Simulation summary

ωB97X-D3(BJ) gives the gas-phase insertion TS for BBr3 + SiCl2 → BBr2SiBrCl2 (via the spin-singlet route) an unsigned imaginary frequency ν_i of 115 cm⁻¹ and a sum of Hirshfeld atomic charges Σq over the fragment from reactant 1 of 0.05 e.
ωB97X-D3(BJ) predicts that the TS of the oxidative addition MoCl4(g) + H2(g) → MoH2Cl4(g) (via the spin-singlet route) has an unsigned imaginary frequency ν_i of 75 cm⁻¹ and a sum of Hirshfeld atomic charges Σq over the fragment from reactant 1 of 0.04 e.
ωB97X-D3(BJ) gives the transition state for WF6 + Si(OH)(CH3)(OSiH3)2 → W(OSi(CH3)(OSiH3)2)F5 + HF in the gas phase (singlet path; second reactant: a molecular model of a silanol beside a methyl; surface modeled: a low-k organosilicate) an unsigned imaginary frequency ν_i of 358 cm⁻¹ and a sum of Hirshfeld atomic charges Σq over the fragment from reactant 1 of -0.01 e.
ωB97X-D3(BJ) predicts that the transition state of the gas-phase protolysis Mo(CH2CHCH2)Cp(CO)2 + HCl → MoCpCl(CO)2 + CH3CHCH2 (singlet channel, step 2 out of 2) has an unsigned imaginary frequency ν_i of 62 cm⁻¹, an additional inter-reactant Mo–H bond distance of 2.06 Å, a Mayer bond order for the additional inter-reactant Mo-H bond of 0.20, an additional inter-reactant C–Cl bond distance of 2.73 Å, a Mayer bond order for the additional inter-reactant C-Cl bond of 0.14 and a sum of Hirshfeld atomic charges Σq over the fragment from reactant 1 of 0.54 e.
ωB97X-D3(BJ) gives the transition state of the gas-phase reaction Hf(CH3O)(MeCp)2(CH3) + SiH(NH2)3 → HfH(CH3O)(MeCp)2 + Si(CH3)(NH2)3 (singlet path; second reactant: a molecular model of a hydride on nitride; surface modeled: silicon nitride) an unsigned imaginary frequency ν_i of 91 cm⁻¹, an additional inter-reactant Hf–Si bond distance of 3.16 Å, a Mayer bond order for the additional inter-reactant Hf-Si bond of 0.25 and a sum of Hirshfeld atomic charges Σq over the fragment from reactant 1 of 0.20 e.
ωB97X-D3(BJ) predicts that TS(MoO2F2 + HCHO → Mo(HCOO)(OH)F2, gas-phase addition) (singlet channel, step 2 out of 2) has an unsigned imaginary frequency ν_i of 1686 cm⁻¹, an additional inter-reactant Mo–C bond distance of 2.37 Å, a Mayer bond order for the additional inter-reactant Mo-C bond of 0.20, an additional inter-reactant Mo–O bond distance of 1.97 Å, a Mayer bond order for the additional inter-reactant Mo-O bond of 0.88 and a sum of Hirshfeld atomic charges Σq over the fragment from reactant 1 of 0.00 e.
ωB97X-D3(BJ) gives the transition state of the gas-phase silylation Ru(EtCp)(dmpd) + SiH4 → Ru(SiH3)(dmpd) + EtCpH (singlet path; EtCpH: 1-ethylcyclopentadiene, dmpd: 2,4-dimethylpentadienyl) an unsigned imaginary frequency ν_i of 722 cm⁻¹, an additional inter-reactant Ru–H bond distance of 1.64 Å, a Mayer bond order for the additional inter-reactant Ru-H bond of 0.52 and a sum of Hirshfeld atomic charges Σq over the fragment from reactant 1 of 0.19 e.
ωB97X-D3(BJ) gives the transition state of the gas-phase protolysis RuCp2 + N2H4 → Ru(NH2NH)Cp + CpH (via the spin-singlet route) an unsigned imaginary frequency ν_i of 1542 cm⁻¹ and a sum of Hirshfeld atomic charges Σq over the fragment from reactant 1 of -0.15 e.